Q: What does LAK on r2SCAN geometries give for the nearest metal to an H on metal at an O vacancy holding one H (charge -1; with two electrons trapped on metals) in amorphous indium gallium zinc oxide with an atomic ratio of In:Ga:Zn = 4:2:3 (remark: such values missed their lab check, which had only other elements; a learned potential made the glass; most sites may ionize in a larger cell; some sites include a lasting rearrangement of the glass; most sites are probably less stable than at charge +1)?
A: The size of the quadrupole coupling C_Q of ¹¹⁵In (mean over 5 sites where that is In) is 208 MHz, the size of the quadrupole coupling C_Q of ¹¹⁵In (lowest of 5 sites where that is In) is 150 MHz, the size of the quadrupole coupling C_Q of ¹¹⁵In (highest of 5 sites where that is In) is 301 MHz and the scatter (1σ) of the size of the quadrupole coupling C_Q of ¹¹⁵In (over 5 sites where that is In) is 58 MHz.

Task: estimate the r2SCAN+rVV10 result for the etch step (*O)Si(OH)3 + HF(g) → *OH + SiF(OH)3(g) (HF breaking the last Si-O back bond; once the site has reacted with 1 H2O) on α-quartz SiO2(0001) with 9.7 geminal silanols per nm² (1.44 nm² cell).
Answer: zero-point correction to the activation barrier (from the adsorbed state) -0.05 eV, zero-point correction to the transition-state energy (relative to the separated reactants) 0.04 eV, zero-point correction to the adsorption energy before reaction 0.09 eV and zero-point correction to the reaction energy (from the separated reactants to the separated products) 0.04 eV

Q: What does LAK on r2SCAN geometries give for a Zn atom (bonded to 4 O; 3.53 Å from the defect) at an O vacancy holding one H (charge -1; as H on metal; the missing O was bonded to 2 Ga and 1 Zn; nearest metals Ga at 1.7 Å, Ga at 1.9 Å, Zn at 2.4 Å, Ga at 2.6 Å and Ga at 3.7 Å) in amorphous indium gallium zinc oxide with an atomic ratio of In:Ga:Zn = 2:1:1 (remark: such values missed their lab check; a learned potential made the glass; the structure isn't a minimum in HSE06; metals trap two of the electrons, and in HSE06 such forms are almost never as stable as charge +1)?
A: The quadrupole coupling C_Q of ⁶⁷Zn is 31.9 MHz.

Q: What does ωB97M-V/SMD//B3LYP-D4 with 12 explicit outer waters plus a DLPNO-CCSD(T) correction found without them give for the aqueous equilibrium [Cu(H2O)4]⁺ + H2NSO3⁻ ⇌ [Cu(H2NSO3)(H2O)3] + H2O (ligand, in any protonation state: sulfamate) (remark: the same calculation in ωB97M-V/SMD missed its lab check; the method's mean absolute error on like measurements is 2.3 log units)?
A: The log10 of the binding constant at 25 °C is 4.5.

Task: estimate the HSE06 + Boltzmann transport with a constant mean free path result for LaRu4Sb12 (Im-3, #204) (structure optimized with r2SCAN) (remark: the same calculation in r2SCAN missed its lab check).
Answer: apparent carrier density from the size of the mean Hall coefficient at 295 K 0.512 ×10²² cm⁻³ and Hall mobility at 295 K per nm of mean free path 3.00 cm²/(V s)

Task: estimate the RPBE result for silicon (Fd-3m, #227) (biaxial tension, εxx = εyy, σzz = 0, z ⊥ (100)).
Answer: mean in-plane true stress (at 0.8% biaxial strain) 1.29 GPa, mean in-plane true stress (at 2% biaxial strain) 3.10 GPa, mean in-plane true stress (at 4% biaxial strain) 5.84 GPa, mean in-plane true stress (at 6% biaxial strain) 8.20 GPa, mean in-plane true stress (at 8% biaxial strain) 10.2 GPa and mean in-plane true stress (at 10% biaxial strain) 11.8 GPa

Q: What does r2SCAN with HSE06 band edges give for C replacing O (C_O) in wurtzite zinc oxide (P63mc, #186) (remark: an unsure finite-size correction; the host's gap may be too narrow)?
A: The transition level above valence band (+4/+3) is 0.42 eV, the transition level below conduction band (+4/+3) is 2.12 eV, the transition level above valence band (+3/+1) is 1.13 eV and the transition level below conduction band (+3/+1) is 1.41 eV.

Task: estimate the r2SCAN+rVV10 result for a free-standing Hf0.5Zr0.5O2 slab (parent phase: polar orthorhombic Pca21, orientation: (110), cation layers: 8) (c as the polar axis, Hf and Zr alternating plane by plane, 1 O removed from each face of the 37 Å² slab cell with 2 F added for each one) (remark: not checked against measurements).
Answer: change from the bulk in the spacing between cation layers 1 and 2 (counted from the surface, mean of both faces) -6.3 %, change from the bulk in the spacing between cation layers 2 and 3 (counted from the surface, mean of both faces) 2.8 %, change from the bulk in the spacing between cation layers 3 and 4 (counted from the surface, mean of both faces) -1.2 % and change from the bulk in the spacing between cation layers 4 and 5 (counted from the surface, mean of both faces) 0.6 %